compound & symmetry & method & remark & result \\
\hline
tetragonal Ag2SrSe2 & I4/mmm & MS0 & - & hole mass (harmonic mean over directions) 0.472 m_e; median energy of the optical transitions 4.274 eV \\
rhombohedral Ge5S2Se3 & R-3m & HISS & doubtful & hole mass (harmonic mean over directions) 0.044 m_e \\
monoclinic yttrium niobate & C2/m & HISS & doubtful & hole mass (harmonic mean over directions) 7.458 m_e \\
Na4Br3I & Pm-3m & r²SCAN & - & hole mass (harmonic mean over directions) 0.972 m_e \\
trigonal Sc2S2Te & P-3m1 & r²SCAN & - & hole mass (harmonic mean over directions) 0.343 m_e \\
tetragonal PbSrBr2Cl2 & P-4m2 & MS1 & doubtful & hole mass (harmonic mean over directions) 1.176 m_e \\
hexagonal TlLa2RbSe4 & P-6m2 & r²SCAN & - & hole mass (harmonic mean over directions) 1.097 m_e \\
monoclinic MgCu2SiSeTe3 & Cm & BLYP & - & hole mass (harmonic mean over directions) 0.274 m_e \\
orthorhombic gallium niobate & Pnc2 & optPBE-vdW & doubtful & hole mass (harmonic mean over directions) 2.567 m_e \\
trigonal K3HF2 & P-3m1 & LAK & doubtful & hole mass (harmonic mean over directions) 4.312 m_e \\
CsLiCdS2 & I-4m2 & PBEsol+D3(BJ) & - & hole mass (harmonic mean over directions) 0.604 m_e \\
Sn3Pb5O12 & P1 & r²SCAN & doubtful & hole mass (harmonic mean over directions) 3.088 m_e \\
rhombohedral La4Ba3O9 & R3 & r²SCAN & doubtful & hole mass (harmonic mean over directions) 2.294 m_e \\
trigonal InCaP & P3m1 & r²SCAN & - & hole mass (harmonic mean over directions) 0.284 m_e \\
trigonal Cs3ClI2 & P-3m1 & GGA-PBEsol & - & hole mass (harmonic mean over directions) 1.570 m_e; shear modulus (Hill average) 5.07 GPa; Young's modulus (Hill average) 13.22 GPa; elastic constant C11 17.52 GPa; elastic constant C12 6.52 GPa \\
monoclinic CaSrRa2Br8 & C2/m & GGA-PBEsol & doubtful & hole mass (harmonic mean over directions) 1.015 m_e \\
Li2ScAlO4 & I-42m & TASK & - & hole mass (harmonic mean over directions) 2.684 m_e \\
rhombohedral Al4InN5 & R-3m & GGA-PBEsol & doubtful & hole mass (harmonic mean over directions) 0.644 m_e \\
orthorhombic Ta2HgO6 & Imm2 & r²SCAN & - & hole mass (harmonic mean over directions) 2.409 m_e \\
tetragonal AlLi2H5 & P4/mmm & GGA-PBEsol & - & hole mass (harmonic mean over directions) 0.738 m_e \\
tetragonal magnesium indium sulfide & I-42m & r2SCAN+D3(BJ) & doubtful & hole mass (harmonic mean over directions) 0.618 m_e \\
BaTiV2O8 & P-3m1 & r2SCAN+rVV10 & doubtful & hole mass (harmonic mean over directions) 2.146 m_e \\
triclinic GaAlIn2S6 & P1 & HSE & doubtful & hole mass (harmonic mean over directions) 0.636 m_e \\
orthorhombic B3PN2 & Cmcm & r²SCAN & doubtful: the cells may differ in a second way, such as a distortion that only some of them made, so their differences needn't come from the stated change & hole mass (harmonic mean over directions) 0.320 m_e \\
AgAl3Sb2Te2 & P-4m2 & r²SCAN & - & hole mass (harmonic mean over directions) 0.280 m_e \\
orthorhombic Rb4IBr3F4 & Amm2 & r²SCAN & - & hole mass (harmonic mean over directions) 1.799 m_e; highest zone-centre vibration of the computed cell 280.8 cm⁻¹; energy of mixing from RbBrF and RbIF in the I4/mmm structure -5.378 meV/atom \\
rhombohedral InScN2 & R3m & rSCAN & - & hole mass (harmonic mean over directions) 0.914 m_e \\
triclinic InLiAg2Br2Cl4 & P1 & r²SCAN & doubtful & hole mass (harmonic mean over directions) 1.595 m_e \\
tetragonal AlGa2InSb4 & P-42m & TASK & - & hole mass (harmonic mean over directions) 0.144 m_e \\
orthorhombic BiAuNaRb & Ama2 & r2SCAN+D3(BJ)-ATM & doubtful & hole mass (harmonic mean over directions) 0.508 m_e \\
rhombohedral Be2HgCd2Te5 & R3m & r²SCAN & - & hole mass (harmonic mean over directions) 0.290 m_e \\
triclinic ZnAu2GeTe2Se2 & P1 & GGA-PBEsol & - & hole mass (harmonic mean over directions) 0.434 m_e; shear modulus (Hill average) 8.90 GPa; Young's modulus (Hill average) 23.84 GPa; Poisson's ratio (Hill average) 0.340; longitudinal speed of sound in a polycrystal 2.196 km/s \\